- (0001)-oriented wurtzite-type Al0.86B0.14N between W-terminated WN(0001) electrodes at zero bias, 8 cation planes thick, ordered alloy with zigzag chains of the rarer cation, NiAs-type WN strained to fit the film, single domain: PBEsol with a finer k-mesh on r²SCAN+rVV10 geometries (remark: the same calculation in HSE06 missed its lab check; the electrode is strained by up to 5.5%; an interface reacted) electron barrier (interface that the polarization points away from) 1.84 eV, electron barrier (interface that the polarization points toward) 2.12 eV, hole barrier (interface that the polarization points away from) 2.59 eV, hole barrier (interface that the polarization points toward) 2.31 eV
- W/o-HfO2/W stack in short circuit ((001)-oriented Pca2_1 film, (110)-oriented metal), 8 cation planes thick, bcc W strained to fit the film, abrupt single-domain model, polarization counted from cubic fluorite, with 1 O removed for each outermost cation at its top interface, polarized away from the top interface: HSE06 band edges on the r²SCAN+rVV10 line-up (remark: this method missed its lab check) electron barrier (interface that the polarization points away from) 2.14 eV, electron barrier (interface that the polarization points toward) 2.80 eV, hole barrier (interface that the polarization points away from) 4.03 eV, hole barrier (interface that the polarization points toward) 3.37 eV
- a shorted capacitor of polar (Pca21) Hf0.5Zr0.5O2 (001) between Ti-ended TiN(111) electrodes, 8 cation planes thick, ordered alloy, rock-salt TiN strained to fit the film, abrupt single-domain model, polarization counted from cubic fluorite, with La in place of all the outermost cations and 1/2 O removed for each outermost cation at its top interface, polarized away from the top interface: spin-polarized r²SCAN+rVV10 on geometries relaxed without spin (remark: the same calculation in HSE06 missed its lab check; the film became distorted at an interface) electron barrier (interface that the polarization points away from) 1.79 eV, electron barrier (interface that the polarization points toward) 0.33 eV, hole barrier (interface that the polarization points away from) 2.80 eV, hole barrier (interface that the polarization points toward) 4.26 eV
- Ru/o-HfO2/Ru stack in short circuit ((111)-oriented Pca2_1 film, (0001)-oriented metal), 6 cation planes thick, hcp Ru strained to fit the film, abrupt single-domain model, polarization counted from cubic fluorite, with 1/2 O added for each outermost cation at its top interface, polarized toward the top interface: HSE06 band edges on the r²SCAN+rVV10 line-up (remark: this method missed its lab check) electron barrier (interface that the polarization points away from) 2.64 eV, electron barrier (interface that the polarization points toward) 3.21 eV, hole barrier (interface that the polarization points away from) 3.53 eV, hole barrier (interface that the polarization points toward) 2.96 eV
- a shorted capacitor of polar (Pca21) ZrO2 (001) between W(110) electrodes, 8 cation planes thick, bcc W strained to fit the film, abrupt single-domain model, polarization counted from cubic fluorite, with 1/2 F added for each outermost cation at its top interface, polarized away from the top interface: HSE06 band edges on the r²SCAN+rVV10 line-up (remark: this method missed its lab check) electron barrier (interface that the polarization points away from) 1.71 eV, electron barrier (interface that the polarization points toward) 2.30 eV, hole barrier (interface that the polarization points away from) 3.84 eV, hole barrier (interface that the polarization points toward) 3.25 eV
- a shorted capacitor of wurtzite ZnO (0001) between N-ended WN(0001) electrodes, 8 cation planes thick, NiAs-type WN strained to fit the film, abrupt single-domain model: r²SCAN+rVV10 (remark: the same calculation in HSE06 missed its lab check; an electrode reconstructed; a band edge is near the Fermi level in r2SCAN+rVV10, so carriers may spill into the film) electron barrier (interface that the polarization points away from) 0.09 eV, electron barrier (interface that the polarization points toward) 0.43 eV, hole barrier (interface that the polarization points away from) 1.09 eV, hole barrier (interface that the polarization points toward) 0.75 eV
- shorted MFM stack of IrAl(110)/o-ZrO2(001) (Pca21)/IrAl(110), 8 cation planes thick, CsCl-type IrAl strained to fit the film, abrupt single-domain model, polarization counted from cubic fluorite: PBEsol with a finer k-mesh on r²SCAN+rVV10 geometries (remark: the same calculation in HSE06 missed its lab check) electron barrier (interface that the polarization points toward) 1.87 eV
- short-circuited HfN(111)/Hf0.5Zr0.5O2(001)/HfN(111) capacitor with a polar Pca2_1 film and Hf-terminated electrodes, 8 cation planes thick, ordered alloy, rock-salt HfN strained to fit the film, abrupt single-domain model, polarization counted from cubic fluorite: r²SCAN+rVV10 (remark: the same calculation in HSE06 missed its lab check; the electrode is strained by up to 5.3%; the film became distorted at an interface) electron barrier (interface that the polarization points toward) 0.41 eV
- Ru/o-Hf0.5Zr0.5O2/Ru stack in short circuit ((111)-oriented Pca2_1 film, (0001)-oriented metal), 6 cation planes thick, ordered alloy, hcp Ru strained to fit the film, single domain, polarization counted from cubic fluorite, with Ga in place of all the outermost cations and 1/2 O removed for each outermost cation at its top interface, polarized away from the top interface: PBEsol with a finer k-mesh on r²SCAN+rVV10 geometries (remark: the same calculation in HSE06 missed its lab check) electron barrier (interface that the polarization points away from) 1.91 eV, electron barrier (interface that the polarization points toward) 1.74 eV, hole barrier (interface that the polarization points away from) 2.03 eV, hole barrier (interface that the polarization points toward) 2.21 eV
- tetragonal P4mm PbZr0.5Ti0.5O3(001) ferroelectric capacitor with Cr(001) electrodes under short-circuit boundary conditions, 16 cation planes thick, ending in (Zr,Ti)O2 below and PbO above, ordered alloy, bcc Cr strained to fit the film, abrupt single-domain model, polarized toward the top interface: HSE06 band edges on the r²SCAN+rVV10 line-up (remark: this method missed its lab check; sensitive to spin) electron barrier (interface that the polarization points away from) 0.79 eV, electron barrier (interface that the polarization points toward) 0.63 eV, hole barrier (interface that the polarization points away from) 2.75 eV, hole barrier (interface that the polarization points toward) 2.91 eV
- shorted MFM stack of RuAl(110)/o-Hf0.5Zr0.5O2(001) (Pca21)/RuAl(110), 8 cation planes thick, ordered alloy, CsCl-type RuAl strained to fit the film, abrupt single-domain model, polarization counted from cubic fluorite, with 1 O removed for each outermost cation at its top interface, polarized toward the top interface: PBEsol on r²SCAN+rVV10 geometries (remark: the same calculation in HSE06 missed its lab check; a band edge may be pinned at the Fermi level) electron barrier (interface that the polarization points away from) 1.20 eV, electron barrier (interface that the polarization points toward) 0.27 eV, hole barrier (interface that the polarization points away from) 2.80 eV, hole barrier (interface that the polarization points toward) 3.73 eV
- wurtzite Al0.67Sc0.33N(0001) thin-film capacitor with its top and bottom Mo(110) electrodes shorted together, 8 cation planes thick, ordered alloy with zigzag chains of the rarer cation, bcc Mo strained to fit the film, single domain, with Si in place of all the outermost cations at its top interface, polarized away from the top interface: HSE06 band edges on the r²SCAN+rVV10 line-up (remark: this method missed its lab check; an interface reacted) electron barrier (interface that the polarization points away from) 1.17 eV, electron barrier (interface that the polarization points toward) 1.69 eV, hole barrier (interface that the polarization points away from) 2.92 eV, hole barrier (interface that the polarization points toward) 2.40 eV
- Ta-terminated TaN(111) / ZrO2 (001) (monoclinic, space group P21/c) / Ta-terminated TaN(111) capacitor with shorted electrodes, 8 cation planes thick, clamped to the polar phase's lattice, twofold axis a along the polar phase's long axis, rock-salt TaN strained to fit the film, abrupt single-domain model: LDA on r²SCAN+rVV10 geometries (remark: the same calculation in HSE06 missed its lab check; a band edge may be pinned at the Fermi level) electron barrier (mean of both interfaces) 0.19 eV, hole barrier (mean of both interfaces) 3.43 eV
- wurtzite-structured Zn0.67Mg0.33O(0001) thin film with rhenium (0001) top and bottom electrodes shorted together, 8 cation planes thick, ordered alloy with zigzag chains of the rarer cation, hcp Re strained to fit the film, single domain: r²SCAN+rVV10 (remark: the same calculation in HSE06 missed its lab check; an interface reacted; a band edge is near the Fermi level in r2SCAN+rVV10, so carriers may spill into the film) electron barrier (interface that the polarization points away from) -0.40 eV, electron barrier (interface that the polarization points toward) 0.49 eV, hole barrier (interface that the polarization points away from) 2.54 eV, hole barrier (interface that the polarization points toward) 1.65 eV
- shorted capacitor of wurtzite Al0.67Sc0.33N (0001) on Pt(111) and under Nb-ended NbN(111), 8 cation planes thick, ordered alloy with zigzag chains of the rarer cation, fcc Pt and rock-salt NbN strained to fit the film, abrupt single-domain model, polarized toward the top interface: LDA on r²SCAN+rVV10 geometries (remark: the same calculation in HSE06 missed its lab check; the top electrode is strained by up to 5.0%; a band edge is near the Fermi level in r2SCAN+rVV10, so carriers may spill into the film) electron barrier (interface that the polarization points away from) 1.27 eV, electron barrier (interface that the polarization points toward) 0.03 eV, hole barrier (interface that the polarization points away from) 1.10 eV, hole barrier (interface that the polarization points toward) 2.34 eV
- wurtzite GaN(0001) thin-film capacitor with its top and bottom V(110) electrodes shorted together, 8 cation planes thick, bcc V strained to fit the film, single domain: PBEsol with a finer k-mesh on r²SCAN+rVV10 geometries (remark: the same calculation in HSE06 missed its lab check; an interface reacted; a band edge is near the Fermi level in r2SCAN+rVV10, so carriers may spill into the film; in GaN, electron barriers came out too high and hole barriers too low) electron barrier (interface that the polarization points away from) -0.15 eV, electron barrier (interface that the polarization points toward) 0.90 eV, hole barrier (interface that the polarization points away from) 2.03 eV, hole barrier (interface that the polarization points toward) 0.98 eV
- a shorted capacitor of polar (Pca21) Hf0.5Zr0.5O2 (001) between Mo(110) electrodes, 8 cation planes thick, ordered alloy, bcc Mo strained to fit the film, abrupt single-domain model, polarization counted from cubic fluorite, with V in place of all the outermost cations and 1/2 O added for each outermost cation at its top interface, polarized toward the top interface: LDA on r²SCAN+rVV10 geometries (remark: the same calculation in HSE06 missed its lab check; sensitive to spin) electron barrier (interface that the polarization points away from) 1.37 eV, electron barrier (interface that the polarization points toward) 1.97 eV, hole barrier (interface that the polarization points away from) 2.64 eV, hole barrier (interface that the polarization points toward) 2.03 eV
- P4mm PbTiO3(001) slab between two RuO2-terminated SrRuO3(001) electrodes held at the same potential, 17 cation planes thick, ending in PbO, cubic perovskite SrRuO3 strained to fit the film, abrupt single-domain model, with La in place of all the outermost cations at its top interface, polarized away from the top interface: LDA on r²SCAN+rVV10 geometries (remark: the same calculation in HSE06 missed its lab check; sensitive to spin; carriers spilled into the film in r2SCAN+rVV10, so barriers and fields reflect a pinned band edge, not the interface) electron barrier (interface that the polarization points away from) 0.45 eV, electron barrier (interface that the polarization points toward) -0.15 eV, hole barrier (interface that the polarization points away from) 1.16 eV, hole barrier (interface that the polarization points toward) 1.76 eV
- a shorted capacitor of polar (Pca21) HfO2 (001) between Ti-ended TiN(111) electrodes, 10 cation planes thick, rock-salt TiN strained to fit the film, abrupt single-domain model, polarization counted from cubic fluorite: r²SCAN+rVV10 (remark: the same calculation in HSE06 missed its lab check) electron barrier (interface that the polarization points away from) 1.18 eV, electron barrier (interface that the polarization points toward) 1.26 eV, hole barrier (interface that the polarization points away from) 3.78 eV, hole barrier (interface that the polarization points toward) 3.71 eV
- short-circuited WN(0001)/Hf0.5Zr0.5O2(001)/WN(0001) capacitor with a polar Pca2_1 film and N-terminated electrodes, 8 cation planes thick, ordered alloy, NiAs-type WN strained to fit the film, abrupt single-domain model, polarization counted from cubic fluorite: HSE06 band edges on the r²SCAN+rVV10 line-up (remark: this method missed its lab check; the electrode is strained by up to 7.2%; the relaxation didn't fully converge; an electrode reconstructed) electron barrier (interface that the polarization points away from) 1.61 eV, hole barrier (interface that the polarization points toward) 2.25 eV
- shorted capacitor of monoclinic (P21/c) ZrO2 (001) between RuAl(110) electrodes, 8 cation planes thick, clamped to the polar phase's lattice, twofold axis a along the polar phase's long axis, CsCl-type RuAl strained to fit the film, abrupt single-domain model: HSE06 band edges on the r²SCAN+rVV10 line-up (remark: this method missed its lab check) electron barrier (mean of both interfaces) 1.50 eV, hole barrier (mean of both interfaces) 3.79 eV
- short-circuited RuO2(100)/Hf0.5Zr0.5O2(001)/RuO2(100) capacitor with a polar Pca2_1 film and O-terminated electrodes, 8 cation planes thick, ordered alloy, rutile RuO2 strained to fit the film, abrupt single-domain model, polarization counted from cubic fluorite, with 1/2 O removed and 1/2 F added for each outermost cation at its top interface, polarized toward the top interface: spin-polarized r²SCAN+rVV10 on geometries relaxed without spin (remark: the same calculation in HSE06 missed its lab check; an electrode reconstructed) electron barrier (interface that the polarization points away from) 3.60 eV, electron barrier (interface that the polarization points toward) 2.10 eV, hole barrier (interface that the polarization points away from) 1.00 eV, hole barrier (interface that the polarization points toward) 2.49 eV
- short-circuited capacitor of tetragonal P4mm PbTiO3(001) with VN(001) electrodes, 16 cation planes thick, ending in TiO2 below and PbO above, rock-salt VN strained to fit the film, abrupt single-domain model, polarized away from the top interface: spin-polarized r²SCAN+rVV10 on geometries relaxed without spin (remark: the same calculation in HSE06 missed its lab check; the electrode is strained by up to 5.3%; sensitive to the k-mesh; carriers spilled into the film in r2SCAN+rVV10, so barriers and fields reflect a pinned band edge, not the interface) electron barrier (interface that the polarization points away from) -0.16 eV, electron barrier (interface that the polarization points toward) -0.20 eV, hole barrier (interface that the polarization points away from) 2.17 eV, hole barrier (interface that the polarization points toward) 2.21 eV
- wurtzite ZnO(0001) thin-film capacitor with its top and bottom Mo(110) electrodes shorted together, 8 cation planes thick, bcc Mo strained to fit the film, single domain: PBEsol on r²SCAN+rVV10 geometries (remark: the same calculation in HSE06 missed its lab check; an interface reacted; carriers spilled into the film in r2SCAN+rVV10, so barriers and fields reflect a pinned band edge, not the interface) electron barrier (interface that the polarization points away from) -0.78 eV, electron barrier (interface that the polarization points toward) -0.74 eV, hole barrier (interface that the polarization points away from) 1.49 eV, hole barrier (interface that the polarization points toward) 1.45 eV
- wurtzite-type Ga0.67Sc0.33N(0001) capacitor with Hf-terminated HfN(111) electrodes at zero bias, 8 cation planes thick, ordered alloy with zigzag chains of the rarer cation, rock-salt HfN strained to fit the film, single domain: PBEsol with a finer k-mesh on r²SCAN+rVV10 geometries (remark: the same calculation in HSE06 missed its lab check; an interface reacted; sensitive to the k-mesh) electron barrier (interface that the polarization points away from) 1.18 eV, electron barrier (interface that the polarization points toward) 0.84 eV, hole barrier (interface that the polarization points away from) 1.82 eV, hole barrier (interface that the polarization points toward) 2.16 eV
- Mo/o-HfO2/Mo stack in short circuit ((001)-oriented Pca2_1 film, (110)-oriented metal), 8 cation planes thick, bcc Mo strained to fit the film, abrupt single-domain model, polarization counted from cubic fluorite, with 1/2 O added and 1/2 H added for each outermost cation at its top interface, polarized toward the top interface: LDA on r²SCAN+rVV10 geometries (remark: the same calculation in HSE06 missed its lab check) electron barrier (interface that the polarization points away from) 1.51 eV, electron barrier (interface that the polarization points toward) 1.42 eV, hole barrier (interface that the polarization points away from) 2.78 eV, hole barrier (interface that the polarization points toward) 2.87 eV
- MFM capacitor at 0 V (ferroelectric: Pca21 Hf0.5Zr0.5O2 (111), both electrodes: Rh (111)), 6 cation planes thick, ordered alloy, fcc Rh strained to fit the film, abrupt single-domain model, polarization counted from cubic fluorite, with 1/2 O added for each outermost cation at its top interface, polarized toward the top interface: LDA on r²SCAN+rVV10 geometries (remark: the same calculation in HSE06 missed its lab check) electron barrier (interface that the polarization points away from) 1.86 eV, electron barrier (interface that the polarization points toward) 2.43 eV, hole barrier (interface that the polarization points away from) 2.12 eV, hole barrier (interface that the polarization points toward) 1.56 eV
- polar o-phase (Pca21) Hf0.5Zr0.5O2(001) capacitor with LaO-terminated LaNiO3(001) top and bottom electrodes shorted together, 8 cation planes thick, ordered alloy, cubic perovskite LaNiO3 strained to fit the film, abrupt single-domain model, polarization counted from cubic fluorite: HSE06 band edges on the r²SCAN+rVV10 line-up (remark: this method missed its lab check; the electrode is strained by up to 6.2%; an electrode reconstructed) electron barrier (interface that the polarization points away from) 3.37 eV, electron barrier (interface that the polarization points toward) 3.00 eV, hole barrier (interface that the polarization points away from) 2.36 eV, hole barrier (interface that the polarization points toward) 2.73 eV
- a shorted capacitor of wurtzite Al0.67Sc0.33N (0001) between Ti-ended TiN(111) electrodes, 8 cation planes thick, ordered alloy with zigzag chains of the rarer cation, rock-salt TiN strained to fit the film, abrupt single-domain model, with W in place of the metal of the electrode's first plane at its top interface, polarized toward the top interface: RPBE on r²SCAN+rVV10 geometries (remark: the same calculation in HSE06 missed its lab check; the electrode is strained by up to 5.6%; an electrode reconstructed) electron barrier (interface that the polarization points away from) 0.59 eV, electron barrier (interface that the polarization points toward) 1.30 eV, hole barrier (interface that the polarization points away from) 2.42 eV, hole barrier (interface that the polarization points toward) 1.72 eV
- tetragonal P4mm PbTiO3(001) ferroelectric capacitor with Al(001) electrodes under short-circuit boundary conditions, 16 cation planes thick, ending in TiO2 below and PbO above, fcc Al strained to fit the film, abrupt single-domain model, polarized away from the top interface: HSE06 band edges on the r²SCAN+rVV10 line-up (remark: this method missed its lab check; an electrode reconstructed; sensitive to the k-mesh; carriers spilled into the film in r2SCAN+rVV10, so barriers and fields reflect a pinned band edge, not the interface) electron barrier (interface that the polarization points away from) 0.73 eV, electron barrier (interface that the polarization points toward) -0.05 eV, hole barrier (interface that the polarization points away from) 2.12 eV, hole barrier (interface that the polarization points toward) 2.90 eV
- a shorted capacitor of polar (Pca21) ZrO2 (001) between Mo(110) electrodes, 8 cation planes thick, bcc Mo strained to fit the film, abrupt single-domain model, polarization counted from cubic fluorite, with 1/2 O removed for each outermost cation at its top interface, polarized toward the top interface: PBEsol on r²SCAN+rVV10 geometries (remark: the same calculation in HSE06 missed its lab check) electron barrier (interface that the polarization points away from) 1.16 eV, electron barrier (interface that the polarization points toward) 0.86 eV, hole barrier (interface that the polarization points away from) 2.70 eV, hole barrier (interface that the polarization points toward) 3.00 eV
- tetragonal P4mm PbZr0.5Ti0.5O3(001) slab between two Ir-terminated IrAl(001) contacts held at the same potential, 17 cation planes thick, ending in (Zr,Ti)O2, ordered alloy, CsCl-type IrAl strained to fit the film, abrupt single-domain model: TASK on r²SCAN+rVV10 geometries (remark: the same calculation in HSE06 missed its lab check; the electrode is strained by up to 5.7%; sensitive to the k-mesh; carriers spilled into the film in r2SCAN+rVV10, so barriers and fields reflect a pinned band edge, not the interface) electron barrier (interface that the polarization points away from) 1.39 eV, electron barrier (interface that the polarization points toward) -0.19 eV, hole barrier (interface that the polarization points away from) 2.04 eV, hole barrier (interface that the polarization points toward) 3.62 eV